First-principles data

DFT-r2SCAN gives Ru on C's site in W2C (P-31m) (the lowest of the inequivalent sites, rich limits set by the pure elements or spontaneous vacancies, ignoring other compounds) (remark: not checked against measurements) an E_sol(Ru), W-rich, μ_Ru = E_bulk(Ru) of 4.36 eV and an E_sol(Ru), C-rich, μ_Ru = E_bulk(Ru) of 4.44 eV.

transition-state theory on r2SCAN+rVV10 gives the reaction Ru(chd)(CO)3 → Ru(chd)(CO)2* + CO (Ru(chd)(CO)3 = tricarbonyl(1,3-cyclohexadiene)ruthenium) at a full inhibitor layer of (dimethylamino)trimethylsilane (bound by SiMe3(NMe2) + H* → SiC3H9* + C2H7N; 0.7 per nm²) on methylated amorphous SiO2 with 2.8 × 10¹⁴ Si-CH3/cm² and 1.4 × 10¹⁴ OH/cm² (SiOCH model) (at a gas pressure of 10 Pa, in a 1.45 nm² simulation cell) (remark: not checked against measurements; one patch of a glass that a learned potential made; the slab may have a lower form; with estimated vibrations) an Arrhenius activation energy for reaction from the adsorbed state (250 °C) of 1.68 eV, a log10 of the first-order pre-exponential factor for reaction of the adsorbed species in s⁻¹ at 250 °C of 12.7, a log10 of the forward rate constant from the adsorbed state (s⁻¹) at 250 °C of -3.5 and a log10 of the fraction of impinging molecules that react at 250 °C of -16.6.

r2SCAN+rVV10 gives the reaction Hf(MeCp)2Me(OMe) → C14H19HfO* + H* (by C-H scission; Hf(MeCp)2Me(OMe) = methoxo(methyl)bis(methylcyclopentadienyl)hafnium) at a full inhibitor layer of aniline (bound by aniline → C6H6N* + ½ H2; 1.9 per nm²) on clean Ru(0001) (1.57 nm² of surface per supercell) (remark: not checked against measurements) an E_TS relative to the separated reactants of -0.56 eV, a transition-state energy relative to the adsorbed state of 0.55 eV, a ΔE_TS = E_TS(with inhibitor) − E_TS(without inhibitor), best site on each surface of 1.76 eV and a reaction energy with the products still adsorbed, referenced to the separated reactants of -1.42 eV.

harmonic transition-state theory on r2SCAN+rVV10//rev-vdW-DF2 predicts that the reaction SiCl2I2* → SiCl2I* + I* on Si-terminated tetragonal WSi2(112) (remark: the same calculation in rev-vdW-DF2 missed its lab check on barriers) has a lg(k_rev/s⁻¹) at 300 °C, site-normalised, unit coverages of 5.0 and a log10 of the fraction of gas-phase collisions with the surface that lead to reaction at 300 °C of 0.0.

rev-vdW-DF2 predicts that an ordered monolayer of the carboxylic acid C11H5F17O2 (R-COOH → RCOO* + ½ H2, R = 1H,1H,2H,2H-perfluorodecyl) on clean W(110) (areal density 2.36 nm⁻², 1-molecule supercell) has a number of gauche dihedrals in the tail chains of 1 per cell, an avg. no. of bonds to substrate of 2 per molecule and an average length of the bonds between the molecule's oxygen and surface tungsten of 2.10 angstrom.

r2SCAN + Boltzmann transport with a constant relaxation time gives Li2CuP (P63/mmc, #194) (r2SCAN-optimized geometry) (remark: this method missed its lab check on Hall coefficients for a constant mean free path; so anisotropic that a polycrystal's value can lie far from the mean) a 295 K ordinary Hall coeff. (low field, B along a, − for electrons, + for holes) of -30.8 ×10⁻¹⁰ m³/C, a low-field ordinary Hall coefficient R_H at 295 K for B ∥ c of 15.8 ×10⁻¹⁰ m³/C and a directionally averaged low-field Hall coefficient R_0 at T = 295 K of -15.2 ×10⁻¹⁰ m³/C.

rev-vdW-DF2 gives the reaction C2* → 2 C* on Al-terminated θ-CuAl2(001) (remark: the saddle has no imaginary mode on a rigid slab) a transition-state C–C bond length for the bond being broken of 2.27 angstrom, a q_Bader(ads) at the TS of -4.13 e and a ZPE difference between transition state and initial state of -0.07 eV.

HSE06 ΔSCF gives a Zr atom (bonded to 6 O at 1.98 to 2.39 Å; 3.7 Å into the amorphous Hf0.5Zr0.5O2 from the SiO2/Hf0.5Zr0.5O2 interface nearest the channel's lower face) in a stack of Si(001)/SiO2/Hf0.5Zr0.5O2 stack (remark: atoms' shifts narrowly missed their lab check; one small model of the interface; a final state kept from drawing electrons into an empty level) a Zr 3d BE shift (reference: mean peak position inside the amorphous Hf0.5Zr0.5O2 film) of -0.26 eV.

DFT-HSE06 predicts that an O vacancy with added F near the interface of amorphous SiO2 on amorphous InGaZnO4 (model 2) (3.4 Å into the amorphous InGaZnO4 from interface 2) (remark: one site in one model; not checked against measurements) has a binding energy of F relative to a free F atom (positive if bound), charge state +1 before and after binding of 5.77 eV and a binding energy E_b referenced to an isolated F atom, positive for a bound state, for the Fermi level at the conduction band minimum of amorphous InGaZnO4 of 5.20 eV.

scalar-relativistic ωB97M-V predicts that the argon–tellurium neutral-atom pair in isolation (ΔE = E_pair − ΣE_atom, lowest electronic state identified) (remark: not checked against measurements) has an interatomic potential energy U(r) at r = 0.6 Å of 990.5 eV, an interatomic potential energy U(r) at r = 0.7 Å of 592.7 eV, an interatomic potential energy U(r) at r = 0.8 Å of 374.6 eV, an interatomic potential energy U(r) at r = 0.9 Å of 249.1 eV, an interatomic potential energy U(r) at r = 1 Å of 169.9 eV and an interatomic potential energy U(r) at r = 1.1 Å of 117.3 eV.

LAK on r2SCAN geometries gives an O atom (bonded to 2 In, 1 Ga and 1 Zn at 1.83 to 2.28 Å) in low-density non-crystalline InGaZnO4 (mass density 4.75 g/cm³) (defect-free, melt-quenched sample 2) (remark: such values missed their lab check; a learned potential made the glass; the sign means little, as η is near 1) an electric quadrupole coupling constant C_Q of the O-17 nucleus of 3.97 MHz.

ωB97X-D3(BJ) predicts that gaseous Al(NCO)3⁻ (doublet, anion of: tris(isocyanato)aluminium) has a ZPE of 1.103 eV.